Compound	Symmetry	System	Theory	Result
LaIr$_{6}$Sn$_{4}$	P$\bar{6}$m2	-	r²SCAN	resistivity times mean free path along worst axis 32.7 ×10⁻¹⁶ Ω m²
Cr4Si2O7Br2	Pc	-	r2SCAN+U	volume 14.6 Å³ per atom
IrPd$_{8}$Pt$_{2}$	C2/m	iridium-193 Mössbauer spectra	r²SCAN	isomer shift against Ir metal (Ir) 0.01 mm/s
TlCuSnCl$_{6}$	P$\bar{3}$1c	-	r2SCAN+rVV10	electrons per atom (filled shells, Tl 6s) 2.0; band centre from the valence band top (filled shells, Tl 6s) -4.69 eV; electrons per atom (filled shells, Tl 6p) 0.7; electrons per atom (filled shells, Cu 3d) 9.8; band centre from the valence band top (filled shells, Cu 3d) -0.61 eV; electrons per atom (filled shells, Sn 5s) 0.9
Sc$_{6}$PdAl$_{3}$	P2$_{1}$/m	-	r²SCAN	formation energy -0.46 eV per atom
Cu$_{2}$GaCrO$_{4}$	P$\bar{3}$m1	-	r2SCAN+U shifted to the HSE06 gap	onset of direct absorption at 1 per μm 3.70 eV; computed onset above band gap 0.84 eV; onset of direct absorption at 10 per μm 3.92 eV; direct absorption at 589 nm 0.00 per μm; efficiency of an ideal solar cell 0.5 μm thick by direct absorption 0.7 %
Ir$_{2}$AuZn$_{3}$	Cmmm	-	r²SCAN	elastic constant (C11) 319 GPa; elastic constant (C12) 119 GPa; elastic constant (C13) 171 GPa; elastic constant (C22) 300 GPa; elastic constant (C23) 167 GPa; elastic constant (C33) 251 GPa
C$_{11}$H$_{11}$N$_{3}$O$_{2}$S	P$\bar{1}$	-	r2SCAN+rVV10	formation energy -0.14 eV per atom
Co2Ni13	P-1	-	r²SCAN	states at the Fermi level per eV per atom of its element (Co 3d) 0.87; states at the Fermi level per eV per atom of its element (Ni 3d) 0.95
C$_{8}$H$_{12}$HgN$_{2}$S$_{2}$	C2/c	-	r2SCAN+rVV10	electron effective mass 0.50 electron masses
Sr$_{2}$Zn$_{3}$Al$_{5}$	Ibam	-	r²SCAN	reflectance (450 nm) 57 %; reflectance (550 nm) 55 %; reflectance (633 nm) 56 %; reflectance (650 nm) 56 %
MgAuSb	F$\bar{4}$3m	-	r²SCAN	nearest neighbours (Au–Sb) 2.80 Å; nearest neighbours (Mg–Au) 2.80 Å